Ni₁₀Ga₆B [#162] by r2SCAN => interband ε2 (3 eV) 9.9, interband ε2 (5 eV) 10
BaSr₃In₄ [#123] by r2SCAN (remark: metallic, and in good metals electrons carry most of the heat) => bulk over shear modulus 1.52, longitudinal sound speed 3.27 km/s, transverse sound speed 1.94 km/s, mean sound speed 2.15 km/s, Debye temperature 196 K, minimum lattice thermal conductivity 0.37 W/(m K)
ScCuGe [P-62m] by r2SCAN => electrons per atom (filled shells, Ge 4p) 3.5, band centre from the Fermi level (filled shells, Ge 4p) -3.10 eV
C₁₂H₈F₂N₂ [#14] by r2SCAN+rVV10 => elastic constant (C11) 33.8 GPa, elastic constant (C12) 8.1 GPa, elastic constant (C13) 12.9 GPa, elastic constant (C22) 17.8 GPa, elastic constant (C23) 5.9 GPa, elastic constant (C33) 23.2 GPa
CrNi12Ga3 [P4/mmm] by r2SCAN => plasma frequency 2.51 eV, rms Fermi velocity 2.01 ×10⁵ m/s, resistivity times mean free path 20.1 ×10⁻¹⁶ Ω m², lowest plasma frequency 1.98 eV, highest plasma frequency 2.74 eV, resistivity times mean free path along best axis 16.5 ×10⁻¹⁶ Ω m²
Au2Sb [Cmcm] by r2SCAN => states at the Fermi level 0.38 per eV per atom
Ba₂Pd₅P [#107] by r2SCAN => energy of formation -0.7 eV/atom
NaUTiO₅ [#15] by r2SCAN+U => electrons per atom (filled shells, O 2p) 4.7, band centre from the valence band top (filled shells, O 2p) -2.95 eV
Y₆SbAs₂Se₃ [#12] by r2SCAN+rVV10 => elastic constant (C46) -11.2 GPa
Na₂Pr₄O₂Cl₉ [#11] by r2SCAN => mean electron mass 6.60 m_e
KBrO₄ [#62] by HSE06 => computed band gap 5.6 eV
KLiSiP₂ [#12] by r2SCAN => energy above hull 51 meV/atom, cohesive energy 3.34 eV/atom, density 2.04 g/cm³